Calculated properties

the product complex of the gas-phase protolysis Ru(C2H5)Cp(CO)2 + HBr → Ru(C2H5)Br(CO)2 + CpH (singlet spin state) was studied in r2SCAN-D4//ωB97X-D3(BJ) (remark: not checked against measurements), where its enthalpy at 298 K relative to the separated reactants equals -11.4 kJ/mol.
An O atom (bonded to C and Ti) of intact adsorbed Ti(OiPr)4 on clean α-Al2O3(0001) slab (adsorbate coverage of 0.73 per nm²) was studied in PBEsol ΔSCF on r2SCAN+rVV10 geometries (remark: not checked against measurements), where its core-level O 1s binding-energy shift (relative to O bonded to C and Ti in gaseous Ti(OiPr)4) equals -0.08 eV.
gaseous GeClBr3 (name: tribromochlorogermane) was studied in binary-encounter-Bethe (BEB) theory on Hartree-Fock orbitals with an ωB97M-V threshold (remark: this method missed its lab check), where its peak total electron-impact ionization cross section equals 16.8 Å².
Within HSE06 at r2SCAN's lattice, the Si_Hf-Si_Hf complex in hafnon (hafnium orthosilicate) (charge +3, C1 symmetry, local vibrational mode: the 2nd highest of 4 found about its light atoms, in a phonon gap) (remark: its lab check passed, but had no case like this; further local modes may be missing) is found to have a harmonic wavenumber of 760 cm-1.
The Ca_Hf-Si_Hf complex in monoclinic hafnia (charge -1, spin 1/2, about C1 symmetry, nucleus: O with 1 Si at 1.83 Å and 2 Hf at 2.12 Å, 2.48 Å from the atom with the most spin) was studied in PBEsol on HSE06 geometries (remark: this charge is never the stable one), where its isotropic ¹⁷O hyperfine coupling a equals -2.87 MHz, its axial ¹⁷O hyperfine coupling b (A∥ = a + 2b) equals -5.02 MHz, its quadrupole coupling eQVzz/h of ¹⁷O equals -2.51 MHz and its net spin on the atom (in its Voronoi cell) equals 0.030 electrons.
the RuCl(CO)* fragmentation step giving RuCl* + CO* on a RuAl(110) slab with an Al/Ru mixed termination was studied in r2SCAN+rVV10//rev-vdW-DF2 (remark: the same calculation in rev-vdW-DF2 missed its lab check; the barrier may be too low, as DFT didn't follow the whole path; an earlier saddle may be higher; the slab's lower magnetic state isn't used), where its activation barrier from the adsorbed reactant equals 0.41 eV.
Within r2SCAN on HSE06 geometries, the N_O-N_O complex in monoclinic IGZO (InGaZnO4) (No. 10) (Ga and Zn ordered in rows, charge +1, spin 1/2, on the O site with 2 Ga and 2 Zn at a mean 1.99 Å and the O site with 2 Ga and 2 Zn at a mean 1.99 Å, about C2h symmetry, nucleus: Zn with 4 O at 1.97 to 2.25 Å and 1 N at 2.29 Å, 2.29 Å from the atom with the most spin, mean of 4 alike) (remark: the isotropic part lacks core polarization) is found to have an isotropic ⁶⁷Zn hyperfine coupling a of 19.3 MHz and an axial ⁶⁷Zn hyperfine coupling b (A∥ = a + 2b) of 2.59 MHz.
a free-standing fluorite-type CeO2 (Fm-3m) nanosheet with (100) faces and 6 cation layers (surface loading of 3 HF for every 29 Å² of each face) was studied in HSE06 on r2SCAN+rVV10 geometries (remark: not checked against measurements; some molecules are loosely bound and turn easily; sensitive to the arrangement of H; the k-mesh can miss a band edge), where its electron affinity (from the bulk band edge, mean of both faces) equals 4.94 eV.
Within LAK on r2SCAN geometries, an O atom (of a hydroxyl; neighbours Ga at 2.12 Å (which has 5 O), In at 2.15 Å (5 O), In at 2.27 Å (6 O); H at 0.975 Å; 0.97 Å from the defect) at interstitial H (charge -1; as a hydroxyl; nearest metals In at 2.4 Å, Ga at 2.5 Å, In at 2.8 Å, In at 2.8 Å and In at 3.2 Å) in amorphous In-Ga-Zn oxide (In:Ga:Zn = 2:1:1) (remark: such values missed their lab check; a learned potential made the glass; it may ionize in a larger cell; metals trap two of the electrons, and in HSE06 such forms are almost never as stable as charge +1; includes a lasting rearrangement of the glass) is found to have a quadrupole coupling C_Q of ¹⁷O of -5.30 MHz and a field-gradient asymmetry η of 0.18.
A Si atom (bonded to 1 O at 1.66 Å, 1 S at 2.13 Å and 2 Si at 2.29 to 2.31 Å; bonded to the added S; 0.8 Å into the Si from the Si/SiO2 interface at the channel's upper face) at a Si dangling bond (backed by two Si and one O) with added SH (charge 0; at the Si/SiO2 interface at the channel's upper face) in a stack of HfO2/SiO2/(001) Si heterostructure was studied in r2SCAN ΔSCF on HSE06 geometries (remark: atoms' shifts narrowly missed their lab check; one small model of the interface; the frozen core made Si's shifts 12% too large in test molecules), where its core-level Si 2p binding-energy shift (relative to the mean line inside the Si without the defect) equals 1.29 eV.
aqueous-phase scission of the hafnium–oxygen bond in HfF3-OHf(OH)3 (a molecular model for HfO2) by HF (extra explicit waters: 3, etchant: 1 M, path: new group binds to the metal first) was studied in LC-ωPBE-D3(BJ)/SMD//B3LYP-D4 (remark: this method missed its lab check; the metal has fewer neighbors than in many solids, so may react far more easily than its film; the metal may hold too few waters; ωB97M-V's barriers on metals are below measured ones; forms with a further bridge, which can be much lower, were left out), where its Gibbs energy barrier at 25 °C (largest rise from the reactants or any minimum reached first) equals 65.7 kJ/mol and its log10 of the Eyring rate per bond in s⁻¹ (25 °C, 1 mol/L of etchant) equals 1.3.
Within r2SCAN+rVV10, the etch step (*O)3Si(CH3) + HF(g) + HF(g) → (*O)3SiF + CH4(g) + HF(g) (HF replacing CH3, with a second HF as the proton's relay) on α-cristobalite SiO2(101) with 4.9 Si-CH3 per nm² (cell area 1.63 nm²) is found to have a length of the new Si-F bond in the product of 1.58 Å.
Within DFT-HSE06, Si self-diffusion along the Σ9 (221)[1-10] symmetric tilt grain boundary in diamond-cubic Si (defect charge 0) (remark: not checked against measurements) is found to have an activation energy including any defect formation (along [1-10]) of 3.50 eV and an activation energy including any defect formation (along [11-4]) of 4.31 eV.
the reaction Ir(MeCp)(cod)* → Ir(cod)* + (MeCp)* on Ir(111) precovered with 5.0 O per nm² (1.61 nm² cell, cod: 1,5-cyclooctadiene) was studied in harmonic transition-state theory on RPBE//rev-vdW-DF2 (remark: the barrier may be too high, as the path starts above the reactants' lowest state; any barrier to entering the layer is left out; the saddle is mainly another motion than the bond's breaking; may be too fast, as any rise to the separated fragments isn't counted), where its log10 of the reaction probability per collision from the gas (300 °C, if the layer doesn't block it) equals -23.0.
Within DFT-r2SCAN, a Ti_Al center in cubic ordered Ga0.75Al0.25P (No. 215) (alloy with an ordered atomic arrangement) (remark: the spin is unsure) is found to have a unpaired electrons (charge +1) of 0.0, a unpaired electrons (charge 0) of 1, a unpaired electrons (charge -1) of 2, a local moment on the Ti atom (charge 0, in its PAW sphere) of 0.81 μB and a local moment on the Ti atom (charge -1, in its PAW sphere) of 1.35 μB.
Within DFT-HSE06, a S_O center in ordered Hf0.5Zr0.5O2 (No. 7) (polar orthorhombic phase, Hf and Zr in alternate (001) planes, charge +1, spin 1/2, on the O site with 2 Hf and 1 Zr at a mean 2.11 Å, about C1 symmetry, nucleus: Zr with 6 O at 2.03 to 2.35 Å and 1 S at 2.50 Å, 2.5 Å from the atom with the most spin) (remark: this charge is never the stable one) is found to have a quadrupole coupling eQVzz/h of ⁹¹Zr of -37.4 MHz, a field-gradient asymmetry η of 0.19, a net spin on the atom (in its Voronoi cell) of -0.007 electrons, a net s spin on the atom (in its PAW sphere) of -0.002 electrons and a net d spin on the atom (in its PAW sphere) of -0.006 electrons.
Within DFT-r2SCAN, Mo substituting for Si at the (113) twin boundary in C54 TiSi2 (substituting on the most compressed Si site, one solute atom per 0.72 nm², with a the shortest axis and c the longest) (remark: not checked against measurements) is found to have a segregation energy from a substitutional site in bulk TiSi2 (negative if bound) of -0.31 eV.
Within HSE06 on r2SCAN geometries, a Zn atom (bonded to 5 O; 3.93 Å from the defect) at interstitial H (charge -1; as H on metal; nearest metals Zn at 1.6 Å, In at 2.0 Å, Zn at 2.4 Å, Zn at 2.7 Å and Zn at 3.1 Å) in amorphous InZnO_x (In/Zn = 1/1) (remark: such values missed their lab check; a learned potential made the glass; usually not the lowest form at this charge; includes a lasting rearrangement of the glass) is found to have a quadrupole coupling C_Q of ⁶⁷Zn of 30.5 MHz.
a lone Co adatom on W-terminated WC(0001) with nothing else adsorbed was studied in rev-vdW-DF2 (remark: the same calculation in r2SCAN+rVV10 missed its lab check on metal adatoms), where its adsorption energy from the free atom (negative if bound) equals -4.718 eV.
Within binary-encounter-Bethe (BEB) theory on G0W0 levels//ωB97X-D3(BJ), gaseous SiClBr2 (name: dibromochlorosilyl radical) (remark: this method missed its lab check) is found to have a peak total electron-impact ionization cross section of 14.9 Å².
A C atom (bonded to 3 H and N; 2.3 Å above the adsorbate-free surface's top heavy atom) of intact adsorbed HfCp(NMe2)3 on bare β-Ga2O3(010) (coverage 0.73 per nm²) was studied in PBEsol ΔSCF on r2SCAN+rVV10 geometries (remark: not checked against measurements; the surface is metastable, as it has a lower form; partly dissociated, with a bond stretched by over 18%; a bond of the surface opens), where its core-level C 1s binding-energy shift (relative to C bonded to 3 H and N in gaseous HfCp(NMe2)3) equals -0.27 eV.
an In dangling bond (back-bonded to two As and one O) near the HfO2/In-terminated InAs(001) interface (0.3 Å into the InAs from interface 1, the upper cation-terminated (001) face of InAs against HfO2, total charge 0, reaction: among the atoms of In• + HF, a step that breaks As-In and F-H and forms As-H) was studied in DFT-r2SCAN (remark: one path at one site in one model; a more direct path may be much lower; not checked against measurements), where its forward barrier equals 0.40 eV and its reverse barrier equals 0.80 eV.
Within G0W0@ωB97X-D3(BJ)//ωB97X-D3(BJ), gaseous BH2(NMe3) (name: dihydrido(trimethylamine)boron) (remark: not checked against measurements) is found to have a binding energy of occupied level 1 (counted from the highest, with levels of like energy grouped) of 5.8 eV, a binding energy of occupied level 2 (counted from the highest, with levels of like energy grouped) of 10.8 eV, a binding energy of occupied level 3 (counted from the highest, with levels of like energy grouped) of 11.1 eV, a binding energy of occupied level 4 (counted from the highest, with levels of like energy grouped) of 11.8 eV, a binding energy of occupied level 5 (counted from the highest, with levels of like energy grouped) of 12.0 eV and a binding energy of occupied level 6 (counted from the highest, with levels of like energy grouped) of 13.9 eV.
Within DFT-HSE06, the Si_La-H_i complex in A-type lanthana (charge +1, spin 1/2, about C1 symmetry, nucleus: La with 7 O at 2.34 to 2.75 Å, 6.74 Å from the atom with the most spin) (remark: this charge is never the stable one; probably depends on the cell's size) is found to have a net spin on the atom (in its Voronoi cell) of 0.005 electrons, a net d spin on the atom (in its PAW sphere) of 0.002 electrons and a net f spin on the atom (in its PAW sphere) of 0.002 electrons.
Within r2SCAN+rVV10//rev-vdW-DF2, loss of one H atom from adsorbed AlH2 to the surface, forming AlH* and H*, on Al-terminated NiAl(100) (remark: this method puts whole depositions too far uphill) is found to have a reaction energy (each species adsorbed separately) of -0.25 eV.
An ordered alloy with Zr on 1 of 16 Mo sites in Mo (Im-3m) (neutral Mo15Zr cell of symmetry Pm-3m, in tension along [100], other stresses relaxed) was studied in DFT-r2SCAN, where its transverse strain (perpendicular to the load and to [010], at 1% tensile strain) equals -0.3 %, its transverse strain (perpendicular to the load and to [010], at 2.5% tensile strain) equals -0.6 %, its transverse strain (perpendicular to the load and to [010], at 5% tensile strain) equals -1.2 %, its transverse strain (perpendicular to the load and to [010], at 7.5% tensile strain) equals -1.8 %, its transverse strain (perpendicular to the load and to [010], at 10% tensile strain) equals -2.5 % and its transverse strain (perpendicular to the load and to [010], at 11.2% tensile strain) equals -2.8 %.
An O atom (bonded to 1 In, 1 Ga and 2 Zn; to 1 Ga and 2 Zn without the defect; 3.29 Å from the defect) at interstitial H (charge +1; as a hydroxyl; nearest metals Ga at 2.2 Å, Zn at 2.3 Å, Zn at 2.3 Å, Zn at 2.7 Å and Zn at 2.8 Å) in amorphous In-Ga-Zn oxide (In:Ga:Zn = 1:3:6) was studied in DFT-r2SCAN (remark: such values missed their lab check; a learned potential made the glass; includes a lasting rearrangement of the glass), where its quadrupole coupling C_Q of ¹⁷O equals -2.13 MHz and its field-gradient asymmetry η equals 0.79.
a (110)-oriented rock-salt MgO/ZnO superlattice (2 and 1 cation planes in turn, stress-free, space group Immm, pseudocubic axes a ≤ b, single domain at 0 K and fixed strain) was studied in r2SCAN+rVV10 with PBEsol's Born charges and ε∞ (remark: not checked against measurements; r2SCAN+rVV10 misses the rise in permittivity seen in real (Be,Mg)O films), where its lowest principal static permittivity equals 12.2, its middle principal static permittivity equals 12.4 and its highest principal static permittivity equals 13.2.
*Hf(NH2)Br4 → *Hf(NH)Br4 + *H on the Hf/N-terminated HfN(100) facet was studied in RPBE//rev-vdW-DF2 (remark: this method puts whole depositions too far uphill), where its reaction energy (each species adsorbed separately) equals -0.36 eV.
the gas-phase proton-transfer reaction CrO2Cl2 + N2H4 → CrO2(NH2NH)Cl + HCl was studied in ωB97M-V//ωB97X-D3(BJ), where its Eckart tunneling factor at the highest transition state (100 °C) equals 1, its Eckart tunneling factor at the highest transition state (200 °C) equals 1, its Eckart tunneling factor at the highest transition state (300 °C) equals 1 and its Eckart tunneling factor at the highest transition state (400 °C) equals 1.
The reaction NH3(g) → N(surface) + 3/2 H2(g) on initially unpassivated rhodium (111) surface with nitrogen adsorbed to an areal density of 1.3 atoms/nm² (0.75 nm² supercell) was studied in rev-vdW-DF2//r2SCAN+rVV10 (remark: r2SCAN+rVV10 missed its lab check; its electronic state is in doubt; r2SCAN+rVV10's magnetism here may be an artefact), where its mean reaction energy (from zero up to this coverage) equals 0.35 eV.
Within r2SCAN+rVV10, AlN, layered hexagonal, buckling suppressed by constraint, cation-site dopants Zn (16.7%) and Si (16.7%) (0% biaxial strain relative to the wurtzite phase's (0001) plane, one Al32Zn8Si8N48 SQS cell) is found to have an effective coordination number of Al of 3.4, a mean bond length of Al of 1.818 Å, an effective coordination number of Zn of 3.4, a mean bond length of Zn of 1.917 Å, an effective coordination number of Si of 3.3 and a mean bond length of Si of 1.706 Å.